Computed values

HSE06 on r²SCAN geometries run on amorphous In-Ga-Zn-O (In:Ga:Zn = 1:3:2), Zn atom (bonded to 5 O at 2.00 to 2.12 Å), no defects, quench #4 (remark: such values missed their lab check; a learned potential made the glass) finished: ⁶⁷Zn NQCC (C_Q) = -15.6 MHz